{"formula": "Pd8SbTe2", "case": "(100) thin film, ~7 Å thick, indexed on the ordered crystal's axes", "xc": "MVS", "DOS near E_F (about ±0.2 eV) [states/eV per atom]": 0.334}
{"formula": "Be2Ru", "sg": "P63/mmc", "case": "(10-10) slab, t_film = 11.2 Å", "xc": "HSE06", "DOS near E_F (about ±0.2 eV) [states/eV per atom]": 0.476}
{"formula": "Mo2Al", "sg": "P-3m1", "case": "(10-11) slab, t_film = 11.0 Å", "xc": "r2SCAN+SOC", "DOS near E_F (about ±0.2 eV) [states/eV per atom]": 0.534}
{"formula": "ScAgAs2", "case": "(101) thin film, ~11 Å thick, indexed on the ordered crystal's axes", "xc": "r2SCAN", "DOS near E_F (about ±0.2 eV) [states/eV per atom]": 0.409}
{"formula": "BaPd2Sb2", "case": "(100) thin film, about 7 Å thick, with nickel in place of the outermost palladium", "xc": "vdW-DF3-opt1", "DOS near E_F (about ±0.2 eV) [states/eV per atom]": 0.855}
{"formula": "Sc2S", "sg": "P63/mmc", "case": "(10-10) slab, t_film = 14.8 Å", "xc": "HSEsol", "DOS near E_F (about ±0.2 eV) [states/eV per atom]": 0.722}
{"formula": "Pt2PdGe4", "sg": "R-3m", "case": "(11-20) slab, t_film = 9.9 Å", "xc": "MS-PBEl", "DOS near E_F (about ±0.2 eV) [states/eV per atom]": 0.402}
{"formula": "Ca2Sn2AsP", "sg": "P4mm", "case": "(110) slab, t_film = 11.8 Å", "xc": "HSE06", "DOS near E_F (about ±0.2 eV) [states/eV per atom]": 0.215}
{"formula": "SrY3In2", "sg": "Pmc21", "case": "(110) slab, t_film = 14.0 Å", "xc": "r2SCAN", "DOS near E_F (about ±0.2 eV) [states/eV per atom]": 0.825}
{"formula": "RuIr3", "sg": "R-3m", "case": "(11-20) slab, t_film = 8.1 Å", "xc": "TM", "DOS near E_F (about ±0.2 eV) [states/eV per atom]": 1.251}
{"formula": "ZrMoGe", "sg": "Pnma", "case": "(001) surface, 16.6 Å film", "xc": "r2SCAN-L", "DOS near E_F (about ±0.2 eV) [states/eV per atom]": 0.579}
{"formula": "Sc3SeS2", "sg": "Immm", "case": "(001) surface, 22.2 Å film", "xc": "r2SCAN+SOC", "DOS near E_F (about ±0.2 eV) [states/eV per atom]": 0.620}
{"formula": "FeCo4Al3", "sg": "P4/mmm", "case": "(110) surface, 4.0 Å film", "xc": "PBEsol+SOC", "DOS near E_F (about ±0.2 eV) [states/eV per atom]": 1.249, "maximum local spin moment [Bohr magnetons]": 2.693, "largest absolute orbital contribution to an atom's magnetic moment [Bohr magnetons]": 0.087}
{"formula": "CoPdNi", "sg": "C2/m", "xc": "r2SCAN+rVV10", "DOS near E_F (about ±0.2 eV) [states/eV per atom]": 0.786, "spin polarization P close to the Fermi level [%]": -67.28, "maximum local spin moment [Bohr magnetons]": 2.129}
{"formula": "aluminum (Al)", "case": "(001) slab, t_film = 10.0 Å", "xc": "LDA", "DOS near E_F (about ±0.2 eV) [states/eV per atom]": 0.445}
{"formula": "Fe5Co6Si", "sg": "Immm", "case": "(001) slab, t_film = 5.9 Å", "xc": "r2SCAN", "DOS near E_F (about ±0.2 eV) [states/eV per atom]": 0.608, "spin polarization P close to the Fermi level [%]": -43.58, "maximum local spin moment [Bohr magnetons]": 3.194}
{"formula": "Ti3Zn2N", "sg": "P4132", "case": "(001) slab, t_film = 8.4 Å", "xc": "PBEsol", "DOS near E_F (about ±0.2 eV) [states/eV per atom]": 1.015}
{"formula": "Ca2LaAg2Ge2", "sg": "R-3m", "case": "(11-20) slab, t_film = 11.4 Å", "xc": "HSE06", "DOS near E_F (about ±0.2 eV) [states/eV per atom]": 0.377}
{"formula": "Y2SnC", "sg": "R-3m", "xc": "r2SCAN+D3(BJ)", "DOS near E_F (about ±0.2 eV) [states/eV per atom]": 0.272, "mean Fermi velocity ⟨v_F⟩ [10⁵ m/s]": 6.713}
{"formula": "Ni2AgSi", "case": "(110) thin film, thickness t ≈ 8 Å (ordered-cell indices), Au substitution at the outermost Ag sites", "xc": "PBEsol", "DOS near E_F (about ±0.2 eV) [states/eV per atom]": 0.511}
{"formula": "LaCoNiP2", "case": "(100) film, about 8 Å thick, with Y for the outermost La", "xc": "HSE06", "DOS near E_F (about ±0.2 eV) [states/eV per atom]": 0.375}
{"formula": "BaRh2In", "sg": "P63/mmc", "case": "(10-10) slab, t_film = 4.0 Å", "xc": "HISS", "remark": "doubtful", "DOS near E_F (about ±0.2 eV) [states/eV per atom]": 0.685}
{"formula": "LaY4P5", "sg": "Immm", "case": "(001) slab, t_film = 10.0 Å", "xc": "EV93", "DOS near E_F (about ±0.2 eV) [states/eV per atom]": 0.218}
{"formula": "Mg4Ag5Sn", "sg": "P4/mmm", "case": "(110) slab, t_film = 4.8 Å", "xc": "r2SCAN+D3(BJ)-ATM", "DOS near E_F (about ±0.2 eV) [states/eV per atom]": 0.366}